Simulation summary

formula, space group, case, theory, remark, result
AlIn3S2Se4, No. 8, -, HSE06, -, calculated electronic band gap 2.3 eV
In3Ga3N2P2As2, No. 1, -, r2SCAN, -, E_f -0.2 eV/atom
PtPd3, P-6m2, -, SCAN, -, DOS within ~0.2 eV of E_F 1.855 states/eV per atom; ⟨v_F⟩ 2.763 10⁵ m/s; energy relative to the Pm-3m phase 31.05 meV atom⁻¹
Hf2ZnN, No. 166, ε_biax = +2.4% in the (0001) plane, r2SCAN+D3(BJ)-ATM, -, DOS within ~0.2 eV of E_F 0.339 states/eV per atom; ⟨v_F⟩ 5.073 10⁵ m/s; energy relative to the unstrained structure 16.01 meV atom⁻¹; half-trace of the in-plane stress tensor (compression negative) 7.015 GPa
BaSr3Mg2As4, No. 8, in the BaSr3Mg2P4 lattice, r2SCAN, without LO-TO splitting, highest optical phonon frequency at Γ 298 cm⁻¹
SrPtF, No. 166, in the BaPtF lattice, r2SCAN, -, mean nearest-neighbour distance 2.599 Å; average distance from the Sr site to its 4 nearest neighbors 2.693 Å
Mn6GaSn2Si3, No. 65, P = 16 GPa, MACE-MPA-0 (machine-learned potential), doubtful: it relaxed to a cell whose proportions differ from the given one's by over 8%, cell volume per atom 12 Å3/atom
Ir3Ge, No. 140, -, r2SCAN, -, bulk modulus B_0 305 GPa
Ca3S2Te, No. 164, ε_biax = -2.25% in the (0001) plane, LDA, -, "calculated direct gap E_g,dir 1.831 eV"
1T-HfS2, -, P = 2 GPa, r2SCAN+D3(BJ), -, cell volume per atom 21 Å3/atom
Al4P2AsSb, R3m, +3% biaxial strain in the (0001) plane, r2SCAN, -, cell volume per atom 24 Å3/atom
SrPbSe2, No. 166, -, PBEsol, -, lowest Γ-point phonon frequency excluding acoustic modes (imaginary reported as negative) 56.46 cm⁻¹; average ε_∞ 8.580; directionally averaged long-wavelength refractive index 2.929
Sr2Mg2SiGe, No. 99, uniaxial strain ∥ [110]: -0.75%, r2SCAN, without LO-TO splitting, highest optical phonon frequency at Γ 298 cm⁻¹
cubic pyrochlore Ca2Ta2O7, -, P = 5 GPa, HSE06, -, calculated electronic band gap 3.8 eV
Ta4Mo, No. 12, -, EAM (force field), -, lowest Γ-point phonon frequency excluding acoustic modes (imaginary reported as negative) 78.53 cm⁻¹
ZnGa2S4, C2/m, -, HSE06, doubtful: it includes the strain energy of another functional's geometry, E_f -0.8 eV/atom
Ga2O3, No. 12, -, PET-OMat-S (machine-learned potential), -, lowest Γ-point phonon frequency excluding acoustic modes (imaginary reported as negative) 49.02 cm⁻¹
Ba2AlNbO6, Fm-3m, -, MACE-MPA-0+D3(BJ) (machine-learned potential), without LO-TO splitting, highest optical phonon frequency at Γ 751 cm⁻¹
Rb2H2S, No. 15, -, r2SCAN, -, ε(0) 8
ordered In0.25Al0.75N, No. 38, uniaxial strain ∥ [100]: -2.4%, r2SCAN, -, "energy relative to the unstrained structure 6.270 meV atom⁻¹; uniaxial stress (+ tensile, − compressive) -7.136 GPa"
TaRhCoZn, I-4m2, -, MACE-MPA-0 (machine-learned potential), -, "c44 104.1 GPa; polycrystalline Poisson's ratio ν (Hill average) 0.351; v_L (polycrystal) 5.154 km s⁻¹; speed of sound (shear waves, polycrystal) 2.471 km s⁻¹; Debye temperature from elastic wave velocities 343.3 K"
PCl3, P63, at 1.5 GPa, N12-SX, -, calculated electronic band gap 4.9 eV
Ca6SeTe2S3, C2, -, PBEsol, doubtful, electron effective mass m* 0.39 m_0
B19 TiAu, -, ε_biax = +1% in the (001) plane, PBEsol, -, lowest Γ-point phonon frequency excluding acoustic modes (imaginary reported as negative) 74.42 cm⁻¹